DFT results

[r²SCAN+rVV10] La2HgI6 (P-31m): I quadrupolar coupling constant C_Q (absolute value) = 162 MHz, I NQR frequency ν_NQR (highest line) = 48.2 MHz
[r2SCAN meta-GGA] CsCrO3Cl (Pnma): Cr quadrupolar coupling constant C_Q (absolute value) = 23.7 MHz, Cr NQR frequency ν_NQR (highest line) = 11.8 MHz, Cl-site V_zz = 15.2 ×10²¹ V/m², Cl quadrupolar asymmetry parameter η_Q = 0.01, Cl quadrupolar coupling constant C_Q (absolute value) = 30.0 MHz, Cl NQR frequency ν_NQR (highest line) = 15.0 MHz
[r²SCAN+rVV10] CaLaBi6 (P4/mmm): average Bader charge of Ca = 1.38 e, average Bader charge of La = 1.43 e, average Bader charge of Bi = -0.47 e
[r2SCAN meta-GGA] La4Ag3Sn (I4/mmm): shortest La–Ag bond length = 3.28 Å, shortest La–Sn bond length = 3.36 Å
[r2SCAN meta-GGA] AcFeN2 (P3121): m_h* (ab plane) = 7.7 m_0, m_h* (∥ c) = 3.9 m_0
[r2SCAN meta-GGA] Ba5Sr6Ca (Immm): calculated bandgap energy = 0.00 eV
[r2SCAN meta-GGA] Sc4NiRu2Zn (R-3m): mean Sc Bader volume = 10.6 Å³, mean Ni Bader volume = 19.1 Å³, mean Ru Bader volume = 25.9 Å³, mean Zn Bader volume = 18.8 Å³
[r2SCAN meta-GGA] ZrPt2Al4 (Pnma): Zr-site V_zz = 5.09 ×10²¹ V/m², Zr quadrupolar asymmetry parameter η_Q = 0.25, Zr quadrupolar coupling constant C_Q (absolute value) = 21.7 MHz, Zr NQR frequency ν_NQR (highest line) = 6.42 MHz
[r2SCAN meta-GGA] Ba2Sn3Ge2 (C2/m): CIE 1976 lightness = 75, CIE 1976 a* coordinate = 1, b* = -2, chroma C* = 2
[r²SCAN+U] RaLa2Mn2O7 (I4/mmm): average Bader charge of Ra = 1.61 e, average Bader charge of La = 2.11 e, average Bader charge of Mn = 1.76 e, average Bader charge of O = -1.34 e
[r²SCAN with spin–orbit coupling] C8H8Br2 (P21/c): valence-band spin splitting = 0.00 meV, valence-band spin-splitting constant = 0.00 eV Å, spin-splitting energy ΔE (CB) = 0.00 meV, conduction-band spin-splitting coefficient α = 0.00 eV Å
[r²SCAN+rVV10] La2Sc2CBi2 (I4/mmm): mean La Bader volume = 25.6 Å³, mean Sc Bader volume = 11.7 Å³, mean C Bader volume = 18.2 Å³, mean Bi Bader volume = 42.8 Å³
[r2SCAN meta-GGA] Sc3RhInAl2Ge2 (Amm2): number of electrons in occupied 5p states per In atom = 2.3, occupied In 5p band centre relative to E_F = -3.85 eV, number of electrons in occupied 3p states per Al atom = 2.2, occupied Al 3p band centre relative to E_F = -3.99 eV, number of electrons in occupied 4s states per Ge atom = 1.3, occupied Ge 4s band centre relative to E_F = -9.47 eV
[r²SCAN+U+rVV10] RbTlFeCl4 (P-1): energy above the hull (EAH) = 51 meV atom⁻¹, mass density = 3.97 g/cm^3, formation energy per atom including spin-orbit coupling = -1.454 eV per atom
[r2SCAN meta-GGA] Ti6OS2 (C2/m): Ti 3d projected DOS at the Fermi level (states/eV per Ti atom) = 0.61, O 2p projected DOS at the Fermi level (states/eV per O atom) = 0.039, S 3p projected DOS at the Fermi level (states/eV per S atom) = 0.039
[r²SCAN+U+rVV10] KMgNiCl6 (C2): energy above the hull (EAH) = 107 meV atom⁻¹, mass density = 2.43 g/cm^3
[r2SCAN meta-GGA] Mn5SiC (Cmcm): average Bader charge of Mn = 0.42 e, average Bader charge of Si = -0.66 e, average Bader charge of C = -1.45 e
[r2SCAN meta-GGA] Y3CrPd12 (P4/mmm): net spin moment = 0.00 μ_B/atom
[r2SCAN meta-GGA] Hf8AgZn3 (P4/mmm): bulk resistivity times mean free path along the axis where the product is largest = 56.1 ×10⁻¹⁶ Ω m²
[r²SCAN+rVV10] Fr2RbYCl6 (Fm-3m): m_e* = 0.40 m_0
[r2SCAN meta-GGA] TiPt2Zn (Pmmn): C_abs/V of a small sphere in water (400–700 nm) = 12 μm²/μm³, C_abs/V of a small sphere in water (700–1350 nm) = 3.9 μm²/μm³
[r²SCAN+rVV10] CoN2Se2 (C2/m): C_abs/V of a small sphere in water (400–700 nm) = 16 μm²/μm³, C_abs/V of a small sphere in water (700–1350 nm) = 3.7 μm²/μm³
[r2SCAN meta-GGA] Ti14TaNb (Amm2): DOS at E_F = 0.95 per eV per atom
[r²SCAN+rVV10] NiMnSe4 (P2/m): number of electrons in occupied 3d states per Ni atom = 8.6, occupied Ni 3d band centre relative to E_F = -2.90 eV, number of electrons in occupied 3d states per Mn atom = 5.3, occupied Mn 3d band centre relative to E_F = -3.57 eV, number of electrons in occupied 4p states per Se atom = 4.4, occupied Se 4p band centre relative to E_F = -3.37 eV